| Compound | Theory | Remark | d(Hf-As) to the leaving ligand in the reactant [Å] | Total Mayer-Wiberg bond order to the leaving ligand | Bader charge of the leaving ligand in the reactant [e] | Electronic dissociation energy with fragments kept at their geometries in the reactant [kJ mol⁻¹] |
|---|---|---|---|---|---|---|
| gas-phase reaction Hf(NMe2)4(AsH3) → Hf(NMe2)4 + AsH3 | PBE0-D3(BJ) | a ligand is only loosely held | 3.982 | 0.02 | 0.00 | 24 |